First-principles data

MnTiGeO6 [P42nm] by r2SCAN+U -> nearest-neighbour bond length d(Ge–O) 1.88 Å, nearest-neighbour bond length d(Mn–O) 1.89 Å, nearest-neighbour bond length d(Ti–O) 1.92 Å
Ca3MgO4 [Cmmm] by DFT-r2SCAN -> mh* along c 1.3 mₑ, hole effective mass along the a axis 1.3 mₑ, hole effective mass along the b axis 2.2 mₑ